Calculated properties

When a dilute Si dopant in GaHf2 in I4/mcm is calculated with r2SCAN (remark: it replaces Ga; with a chemical potential of -1.4 eV for the replaced atom), the heat of solution ΔH_sol from the pure element is -2.37 eV. When a dilute Ca dopant in L12 Mn3Ge is calculated with r2SCAN (remark: it replaces Mn; with a chemical potential of -0.05 eV for the replaced atom), the heat of solution ΔH_sol from the pure element is 1.56 eV. We ran r2SCAN on the dilute point defect Hf_Cr in Cr3B4 in Immm (remark: with a chemical potential of -0.64 eV for the replaced atom) and found that its heat of solution ΔH_sol from the pure element is -1.44 eV. We ran r2SCAN on a dilute Si solute in Yb5Pb3 in P63/mcm (remark: it replaces Pb; with a chemical potential of -0.84 eV for the replaced atom) and found that its heat of solution ΔH_sol from the pure element is -0.50 eV. When a dilute Cu dopant in Ga3Ni20B6 in Fm-3m is calculated with r2SCAN (remark: it replaces Ga; with a chemical potential of -1.01 eV for the replaced atom), the heat of solution ΔH_sol from the pure element is -0.26 eV. We ran r2SCAN on the dilute point defect O_N in MoTi5N6 in C2/m (remark: with a chemical potential of -1.09 eV for the replaced atom) and found that its heat of solution ΔH_sol from the pure element is -2.90 eV. When a dilute La dopant in A15 W is calculated with r2SCAN (remark: it replaces W), the heat of solution ΔH_sol from the pure element is 4.97 eV, the change in volume on solute incorporation is 9.9 Å³ per solute atom and the maximum binding energy between the solute and a neighbouring vacancy is 3.71 eV. We ran r2SCAN on a dilute Al solute in hexagonal Mn3Sn in P63/mmc (remark: it replaces Sn; with a chemical potential of -0.16 eV for the replaced atom) and found that its heat of solution ΔH_sol from the pure element is -0.43 eV. When a dilute Sn dopant in orthorhombic PtSi is calculated with r2SCAN (remark: it replaces Si; with a chemical potential of -0.44 eV for the replaced atom), the heat of solution ΔH_sol from the pure element is 0.41 eV. When a dilute B solute on N's site in GaTi3N2 in P63/mmc is calculated with r2SCAN (remark: with a chemical potential of -3.37 eV for the replaced atom), the heat of solution ΔH_sol from the pure element is -0.88 eV. When a dilute Al solute in Zr2Co2In in P4/mbm is calculated with r2SCAN (remark: it replaces Co; with a chemical potential of -0.11 eV for the replaced atom), the heat of solution ΔH_sol from the pure element is -0.55 eV. When a dilute Sb solute in A15 V3Si in Pm-3n is calculated with r2SCAN (remark: it replaces Si; with a chemical potential of -1.87 eV for the replaced atom), the heat of solution ΔH_sol from the pure element is -0.79 eV. We ran r2SCAN on a dilute Si dopant in Ru3TiO8 in Immm (remark: it replaces Ti; with a chemical potential of -7.78 eV for the replaced atom) and found that its heat of solution ΔH_sol from the pure element is -6.03 eV. When a dilute Sb dopant in Ni2YSi in Pnma is calculated with r2SCAN (remark: it replaces Si; with a chemical potential of -1.57 eV for the replaced atom), the heat of solution ΔH_sol from the pure element is -0.80 eV. We ran r2SCAN+rVV10 on a dilute Cr dopant in BaAs3 in C2/m (remark: it replaces As; with a chemical potential of -0.2 eV for the replaced atom) and found that its heat of solution ΔH_sol from the pure element is 1.05 eV. We ran r2SCAN on a dilute Cu dopant in L12 Al3Ti (remark: it replaces Al; with a chemical potential of -0.22 eV for the replaced atom) and found that its heat of solution ΔH_sol from the pure element is -0.69 eV. When a dilute Si solute in TiRe in Pm-3m is calculated with r2SCAN (remark: it replaces Re; with a chemical potential of -0.52 eV for the replaced atom), the heat of solution ΔH_sol from the pure element is -1.44 eV. When a dilute Mg dopant in Pd8Te in I4/mmm is calculated with r2SCAN (remark: it replaces Te; with a chemical potential of -1.25 eV for the replaced atom), the heat of solution ΔH_sol from the pure element is -2.21 eV. We ran r2SCAN on a dilute Al solute in ScZrN2 in P4/mmm (remark: it replaces Sc; with a chemical potential of -3.49 eV for the replaced atom) and found that its heat of solution ΔH_sol from the pure element is -0.56 eV. When a dilute Ba solute in ScZrMo4 in F-43m is calculated with r2SCAN (remark: it replaces Zr; with a chemical potential of -0.4 eV for the replaced atom), the heat of solution ΔH_sol from the pure element is 4.14 eV. When a dilute Co dopant in rock-salt VN is calculated with r2SCAN (remark: it replaces V; with a chemical potential of -1.42 eV for the replaced atom), the heat of solution ΔH_sol from the pure element is 1.51 eV. When a dilute Al dopant in ε-Ni3N is calculated with r2SCAN (remark: it replaces Ni; with a chemical potential of 0.0 eV for the replaced atom), the heat of solution ΔH_sol from the pure element is -0.88 eV. When a dilute Al solute in La2Ni2In in Pbam is calculated with r2SCAN (remark: it replaces In; with a chemical potential of -1.18 eV for the replaced atom), the heat of solution ΔH_sol from the pure element is -0.73 eV. When the dilute point defect O_C in alpha-WC is calculated with r2SCAN (remark: with a chemical potential of -0.35 eV for the replaced atom), the heat of solution ΔH_sol from the pure element is -2.51 eV.